r2SCAN+rVV10 gives the reaction GeH4(g) → GeH3* + H* (dissociative adsorption) at the two atoms of one dimer (bare Si and bare Si) on adsorbate-free Si(001)-(2×1) (2.36 nm² simulation cell) a Ge-Si bond length of the newly formed bond in the product of 2.38 Å and a H-Si bond length of the newly formed bond in the product of 1.49 Å. r2SCAN+rVV10 gives a C atom (in C2H6Al; bonded to 3 H and Al; one of 2 alike) of the adsorbed product of the step O-H* + AlMe3 → O-AlMe2* + CH4 on amorphous Ta2O5 with 4.7 OH per nm² (coverage 0.79 per nm²) (remark: one small patch, and a learned potential made the glass; the surface is metastable, as it has a lower form; the product may have lower forms) a shortest C–H bond length of 1.09 Å, a largest bonded C–H distance of 1.10 Å, an internuclear distance of the carbon-aluminum bond of 1.96 Å and a height above the topmost non-hydrogen atom of the adsorbate-free surface of 0.3 Å. harmonic transition-state theory on rev-vdW-DF2 gives CC(O)CC(CF₃)O_ads → CC(O)CC(CF₂)O_ads + F_ads on aluminum-terminated theta-phase CuAl₂(001) (remark: this method missed its lab check on barriers; the surface itself rearranges) a decadic logarithm of the forward rate coefficient in s⁻¹ at 200 °C of 10.2, a decadic logarithm of the forward rate coefficient in s⁻¹ at 300 °C of 10.6, a decadic logarithm of the forward rate coefficient in s⁻¹ at 400 °C of 10.8 and a log10(k_rev/s⁻¹) at 300 °C, per site at unit coverages of -2.7. RPBE predicts that a single Al adatom on NH-covered TiN(111) (θ_NH = 1 ML, occupying the next N layer's sites) (remark: the same calculation in r2SCAN+rVV10 missed its lab check on barriers; an idealized termination) has an adatom migration barrier for hopping in the most favourable direction of 0.648 eV. PBEsol ΔSCF on r2SCAN+rVV10 geometries gives a Zr atom (in C11H24N3Zr; bonded to 3 N and 5 C, and to O of the surface) of reacted ZrCp(NMe2)3 (turned into C11H24N3Zr (with H from the slab, on O)) on amorphous SiO2 with 4.1 OH per nm² (coverage 0.69 per nm²) (remark: its lab check passed, but had no case like this; one small patch, and a learned potential made the glass; the surface is metastable, as it has a lower form; its calibration, in a metal, may not carry over; other products may be lower; less sure for a transition metal in a compound) an EB(Zr 3d5/2) (adsorbate-free surface E_vac = 0, calibrated to one experimental line) of 185.63 eV. CCSD(T)//ωB97X-D3(BJ) gives gaseous PbOF (name: fluorooxolead) (remark: not checked against measurements; a ground state's spin is unsure) an adiabatic ionisation energy of 9.80 eV. r2SCAN+rVV10 predicts that single V atom on freestanding 1T-SnS₂ monolayer with two S vacancies at nearest sites on opposite faces (landing site, 46 atoms in the sheet supercell) has an E_HOMO − E_vac (atom side) of -5.41 eV and an E_LUMO − E_vac (atom side) of -5.15 eV. HSE06-D3(BJ)//r2SCAN+rVV10 predicts that the reaction CH3* → CH2* + H* (decomposition of an adsorbed fragment; the group's H moves to a surface C atom that is two bonds from its site) at two neighbouring atoms of a step's edge (C-CH3 and bare C) on otherwise H-passivated 4H-SiC(0001) surface with bilayer-high steps (2.62 nm² simulation cell) (remark: not checked against measurements) has a reaction energy (ΔE_rxn) of -0.27 eV. scalar-relativistic LDA predicts that a two-atom system of uncharged C and Lu in free space (lowest state found, impact parameter b = 0, vs. Ecm) (remark: not checked against measurements) has a distance of closest approach at 1000 eV of 0.4327 Å and a distance of closest approach at 3000 eV of 0.2874 Å. r2SCAN+rVV10 predicts that a free-standing (11-20) film of 10 cation layers cut from wurtzite (P63mc) GaN (with 1 HCl taken up on each face per 29 Å² cell) (remark: not checked against measurements) has an in-plane surface stress τ in the direction of the 5.19 Å cell vector (positive in tension) of -1.01 N/m, a surface stress perpendicular to the 5.19 Å cell edge (tensile positive) of -1.47 N/m and a magnitude of the shear component of the surface stress along the 5.19 Å axis of 0.00 N/m. PBEsol on HSE06 geometries predicts that an O self-interstitial (Oᵢ) in MgO (q = -1, S = 1/2, approximately D3d symmetry) (remark: this charge is never the stable one) has a net unpaired spin on all magnesium atoms combined of 0.01 electrons and a net unpaired spin on all oxygen atoms combined of 0.99 electrons. PBEsol ΔSCF on r2SCAN+rVV10 geometries gives a Ti atom (bonded to 4 N, and to O of the surface) of intact adsorbed Ti(NMe2)4 on bare amorphous InGaZnO4 (coverage 0.86 per nm²) (remark: not checked against measurements; one small patch, and a learned potential made the glass; at best metastable, as a reacted form is lower; less sure for a transition metal in a compound) a core-level Ti 2p3/2 binding-energy shift (relative to Ti bonded to 4 N in gaseous Ti(NMe2)4) of 1.43 eV. hybrid DFT (HSE06) gives near-interface V_N, SiO₂ on the polar faces of GaN (3.9 Å inside GaN from its Ga-polar (0001) interface with SiO₂ (interface 1), bonded to 4 Ga) (remark: one site in one model) a total spin magnetization in charge state 0 of 1 μ_B, a smallest Ga-Ga interatomic distance across the vacant site (charge state 0) of 2.89 Å and a largest Hirshfeld atomic magnetic moment, on Ga, in charge state 0 of 0.19 μ_B. r2SCAN+rVV10//rev-vdW-DF2 gives the reaction Rh(cod)(Cp)* → Rh(cyclo[CCHCHCHCH])(cod)* + H* on Rh(111) precovered with 3.8 NH per nm² (1.57 nm² cell, cod: 1,5-cyclooctadiene) (remark: the same calculation in rev-vdW-DF2 missed its lab check on clean surfaces' barriers; the slab's lower magnetic state isn't used; it binds differently on the clean surface) a ΔETS relative to the clean surface (gas-phase reference for both) of 0.30 eV. HSE06 (partly with r2SCAN force constants) + T-matrix and Boltzmann transport predicts that La replacing Si (La(Si)) in beta-Si₃N₄ (orientationally averaged, 1×10²⁰ cm⁻³ defects in the -1 charge state, La displaced on relaxation into an interstitial–vacancy-like pair, without phonon–carrier scattering) (remark: the same calculation in r2SCAN missed its lab check on dopants that give free carriers; the defect's scattering is probably a little low; this method makes the pure crystal's conductivity far too high) has an increase in thermal resistivity at 300 K of 13 m K/kW. harmonic transition-state theory on r2SCAN+rVV10//rev-vdW-DF2 predicts that the reaction Ir(EtCp)(CO)2* → Ir(CO)2* + (EtCp)* on Ir(111) (remark: the same calculation in rev-vdW-DF2 missed its lab check on barriers) has a decadic logarithm of the forward rate coefficient in s⁻¹ at 200 °C of 9.0, a decadic logarithm of the forward rate coefficient in s⁻¹ at 300 °C of 9.7, a decadic logarithm of the forward rate coefficient in s⁻¹ at 400 °C of 10.2, a log10(k_rev/s⁻¹) at 300 °C, per site at unit coverages of 6.9 and a reactive sticking coefficient at 300 °C (log10) of 0.0. ωB97M-V//ωB97X-D3(BJ) predicts that the gas-phase dissociation (SiMe2OMe)2O⁺ (rearranged) → (CH3)2SiOSi(CH3)2OCH3 + OCH3⁺ (rearranged) (parent molecule: 1,3-dimethoxytetramethyldisiloxane) (remark: not checked against measurements) has an energy of dissociation at 0 K of 3.91 eV. ωB97M-V//ωB97X-D3(BJ) predicts that neutral loss of CO on electron ionization of gaseous RuH(CO)₄ (products: RuH(CO)₃⁺ + CO + 2 e⁻) (remark: not checked against measurements; far from the other functionals) has a thermodynamic threshold energy at 0 K of 8.46 eV. binary-encounter-Bethe (BEB) theory on Hartree-Fock orbitals with an ωB97M-V threshold predicts that gaseous Ta(OMe) (name: methoxotantalum) (remark: not checked against measurements; Hartree-Fock's electronic state may differ from DFT's) has a maximum total electron ionization cross section σ_max of 10.2 Å² and a position of the maximum in the electron ionisation cross-section of 64 eV. RPBE//r2SCAN+rVV10 predicts that the pristine monoclinic HfO₂(1̄11) slab after adding 6.9 HBr per nm² as adsorbate (in-plane supercell area: 1.31 nm2) (remark: a rebuilt layer, which a real surface needn't reach) has a ΔE_vac vs. the unmodified surface (referenced to the potential deep in the slab) of 1.21 eV. r2SCAN+rVV10 predicts that (0001)-oriented wurtzite Al₀.₆₇Sc₀.₃₃N between shorted (111)-oriented aluminum electrodes (8 cation planes thick, ordered alloy with zigzag chains of the rarer cation, fcc Al strained to fit the film, abrupt single-domain model, with 1/3 N removed for each outermost cation at its top interface, polarized away from the top interface, at the interface that the polarization points away from) (remark: not checked against measurements) has a d(outermost film cations–first electrode plane) of 2.73 Å, an interface-plane rumpling on the electrode side of 0.72 Å, a total Bader charge in the interface-side half of the electrode slab of 3.07 e/nm², a mean Bader charge q_Bader of the film's outermost N of -2.32 e and a maximum vertical offset Δz of the film's N from its outermost cations (positive toward the electrode) of 0.54 Å. B3LYP-D4/C-PCM with 12 explicit outer waters gives Cu(CH₄N₂O)(H₂O)₂⁺ (aq) (T-shaped, singlet, ligand bound by 1 carbonyl O; ligand, in any protonation state: urea) a mean bond length from Cu to the ligand's carbonyl O of 1.931 Å, a mean Cu–O(aqua) distance of 2.134 Å, a nHB donated to outer-shell waters of 6 and a number of H-bonds accepted by the solute from the outer waters of 2. one-shot HSE06 on r2SCAN+rVV10 orbitals and geometries gives a free-standing (112̄0)-cut membrane of corundum-structured Al₂O₃ (R3̄c) comprising 6 cationic layers (indices for (a, b, c) = (4.8, 4.8, 13.0) Å, 1 H₂O(ads) per 36 Å² on each side) (remark: not checked against measurements; sensitive to the arrangement of H) a shift in bulk-based ionization potential from the bare-slab value (averaged over both surfaces) of -1.82 eV. r2SCAN ΔSCF on r2SCAN+rVV10 geometries predicts that a Ru atom (in C8H8O2Ru; bonded to 4 C, and to O and 3 Mo of the surface) of reacted tricarbonyl(1,3-cyclohexadiene)ruthenium (split into C8H8O2Ru (on Mo and O) and CO (on Mo)) on O-covered Mo(110) (0.50 ML, threefold sites, 2×1) (coverage 0.89 × 10¹⁴ cm⁻²) (remark: not checked against measurements; other products may be lower; less sure for a transition metal in a compound) has a core-level Ru 3d5/2 binding-energy shift (relative to Ru bonded to 7 C in gaseous Ru(chd)(CO)3, after adding the adsorbate-free surface's work function) of -2.06 eV, an initial-state part of the Ru 3d5/2 shift (relative to Ru bonded to 7 C in gaseous Ru(chd)(CO)3, after adding the adsorbate-free surface's work function) of 0.26 eV and a final-state (screening) part of the Ru 3d5/2 shift (relative to Ru bonded to 7 C in gaseous Ru(chd)(CO)3, after adding the adsorbate-free surface's work function) of -2.32 eV. DFT-LDA predicts that Ca-Ge co-doped wurtzite GaN with 8.33% Ca and 8.33% Ge on the cation sites (stress-free, Ga₄₀Ca₄Ge₄N₄₈ SQS supercell, one configuration) (remark: the same calculation in r2SCAN+rVV10 missed its lab check) has an εxx^∞ (x ⊥ c) of 5.84 and an optical dielectric constant along the c-axis of 6.01. scalar-relativistic MP2 gives an isolated pair of neutral P and Sr atoms (lowest electronic state found, relative to the separate atoms) (remark: not checked against measurements) a potential energy of interaction with the atoms 0.2 Å apart of 10594.0 eV, a potential energy of interaction with the atoms 0.25 Å apart of 6512.2 eV, a potential energy of interaction with the atoms 0.3 Å apart of 4241.7 eV, a potential energy of interaction with the atoms 0.35 Å apart of 2919.0 eV, a potential energy of interaction with the atoms 0.4 Å apart of 2106.2 eV and a potential energy of interaction with the atoms 0.45 Å apart of 1559.4 eV. r2SCAN + Landauer transport predicts that the Co impurity in the Σ = 7 (0001) twist grain boundary of hcp ruthenium (replacing Ru, 2.26 solute atoms per nm²) (remark: this method missed its lab check on pure metals' clean boundaries; what a magnetic solute adds depends strongly on the functional; the functionals differ on the solute's moment; may not be converged) has an AR_↑ of 1.31 fΩ m² and a spin-down areal resistance of 1.26 fΩ m². DFT (PBEsol) predicts that vacancies created by randomly removing Ti atoms in TiSi₂ (space group No. 70) (concentration 36% on the titanium sublattice, 11.9 per 100 sites overall) has a crystal density of 3.63 g/cm^3 and a volume dilatation referred to a perfect lattice of as many sites (uncertain by no less than 0.5 percentage points) of -3.7 %. optB88-vdW//rev-vdW-DF2 predicts that the reaction of Al(CH₃CH(CH₂)CH₃)2* with TaF₅* to form Al(CH₃CH(CH₂)CH₃)2F* and TaF₄* on Al-terminated Al₃Ta(110) (remark: this method puts whole depositions too far uphill) has a ΔE of reaction with adsorbates at infinite separation of -0.78 eV. optB86b-vdW predicts that an antiparallel bilayer of SnSe2 sliding from AbC AcB to AbC BaC stacking (under a vertical pressure of 1 GPa, sites lettered from the bottom, anions in capitals) (remark: not checked against measurements) has a lattice constant set equal to that of the freestanding monolayer of 3.831 Å, a change in the electrostatic potential step (top vacuum minus bottom vacuum) of -74.9 mV, a switchable out-of-plane polarization P_2D (half the absolute change in dipole per area) of 0.331 pC/m, a 2D elastic coefficient C11 for an individual layer of 62.9 N/m and a 2D elastic coefficient C12 for an individual layer of 15.0 N/m. hybrid DFT (HSE06) predicts that interstitial F in a stack of orthorhombic Hf0.5Zr0.5O2 between TiN(111) electrodes with 5.6 more O per nm² (distance to the outermost electrode plane 2.1 Å, interface 2, sheet density 6.3×10¹³ cm⁻²) (remark: one site in one model; run without spin; only its sign was checked against measurements) has a change in the barrier to electrons at the gate electrode (positive when the effective work function goes up) of 0.16 eV. ωB97M-V//r2SCAN+rVV10 predicts that Si₂Cl₆ on the hydroxylated (111) surface of cubic bixbyite Y₂O₃, 3.1 bridging OH nm⁻² (coverage 0.52 per nm², reacted: split into Si2Cl5 (on O and Y) and Cl (on Y), 1 Si-Cl bond opened) (remark: not checked against measurements; other products may be lower) has an adsorption energy with surface reaction, referenced to the gas-phase molecule (exothermic negative) of -5.40 eV.